SrMg$_{2}$Ga$_{2}$N$_{4}$ in Cm | r2SCAN meta-GGA | elastic constant C$_{44}$: 68.5 GPa | elastic constant C$_{55}$: 95.4 GPa | elastic constant C$_{66}$: 71.2 GPa | elastic constant C$_{15}$: -6.4 GPa | elastic constant C$_{25}$: -0.1 GPa | elastic constant C$_{35}$: 1.9 GPa
Ba$_{2}$SrUO$_{6}$ in P2$_{1}$/c, at 300 K | r2SCAN meta-GGA | frequency ω at which the normalized cumulative κ$_{L}$ reaches 50%: 41 1/cm | frequency ω at which the normalized cumulative κ$_{L}$ reaches 90%: 300 1/cm
Y$_{3}$VO$_{5}$(OH)$_{3}$ in P2$_{1}$/m | r²SCAN+U | O rms displacement from equilibrium along a, ⟨u_a²⟩^(1/2), at 298 K: 0.081 angstrom | RMS atomic displacement (O, b axis, 298 K): 0.094 angstrom | root-mean-square displacement of oxygen along the c axis at 298 K: 0.084 angstrom | H rms displacement from equilibrium along a, ⟨u_a²⟩^(1/2), at 298 K: 0.142 angstrom | RMS atomic displacement (H, b axis, 298 K): 0.175 angstrom | root-mean-square displacement of hydrogen along the c axis at 298 K: 0.172 angstrom
Li2SrSiO4 in P3121, at 600 K | r2SCAN meta-GGA | phonon frequency below which 50% of the heat is carried for a grain size of 100 nm: 74 1/cm | phonon frequency below which 90% of the heat is carried for a grain size of 100 nm: 248 1/cm